Calculated properties

Within PBEsol, ScIn3AlN5 (space group Imm2) (+2% biaxial strain in the (001) plane) is found to have a calculated smallest valence-to-conduction band gap at the same k-point of 0.628 eV.

Within LDA, TaCoSi (space group Pnma) (remark: doubtful: it includes the strain energy of another functional's geometry) is found to have a formation energy per atom of -0.8 eV per atom.

Within HISS, ZrRhGa (space group Pnma) is found to have a calculated electronic band gap of 0.0 eV.

MgPb3S2SeTe (space group I4mm) was studied in r2SCAN, where its a-axis length equals 6.005 Å, its unit-cell parameter c equals 25.08 Å, its calculated density equals 6.731 g/cm3, its average nearest-neighbour interatomic distance equals 2.772 Å, its smallest first-neighbour distance of magnesium equals 2.464 Å and its maximum distance from Mg to its first-shell neighbors equals 2.580 Å.